Computed values

Compound, Symmetry, Method, Result
tetragonal Rb4OI2, "I4/mmm, no. 139", r²SCAN+rVV10, cell volume per atom 38.9 Å³/atom
CdAsP, Pna21, r²SCAN+rVV10, bulk modulus B_0 58 GPa
Y4Mg3Co2, P2/m, r²SCAN+rVV10, ΔE_f -0.09 eV atom⁻¹
tetragonal Fe5IrSi2, "P-4m2, no. 115", r²SCAN, net spin moment 1.46 μ_B/atom